First-principles data

crystal, symmetry, method, formation energy [eV per atom], measured
TiO2, "C2/m, monoclinic", DFT-r2SCAN, -3.31, TiO2 (phase not stated): formation enthalpy -944.7 kJ/mol (298 K)
BiCu31O48, "R3, rhombohedral", r²SCAN+U, -0.50, -
Co5Ni2, "C2/m, monoclinic", DFT-r2SCAN, 0.00, -
Ca4Bi4WO13, "P4/m, tetragonal", r²SCAN+rVV10, -2.19, -
wurtzite MgTe, -, HSE06+D3, -0.97, "formation enthalpy -209.3 kJ/mol (wurtzite, 298 K)"
BaLaAg10, "Pmmm, orthorhombic", DFT-r2SCAN, -0.16, -
Ca15NiO16, "Immm, orthorhombic", r²SCAN0, -3.10, -
CrNiB3, "Cmcm, orthorhombic", DFT-r2SCAN, -0.31, -
NdNiBN, "P4/nmm, tetragonal", r²SCAN+rVV10, -1.11, -
MnGe, P63/mmc, DFT-r2SCAN, -0.12, -
Hf3Rh4Si4, "Immm, orthorhombic", DFT-r2SCAN, -1.04, -
HfZrPd, "P4/nmm, tetragonal", DFT-PBEsol, -0.47, -
Pb2Mo3O8, "R3m, rhombohedral", DFT-r2SCAN, -1.86, -
Ti2PSe2, "R-3m, rhombohedral", DFT-PBEsol, -1.19, -
In2SiS3, P-1, r²SCAN+rVV10, -0.57, -
Ca2AuAs, P21/m, DFT-r2SCAN, -1.15, -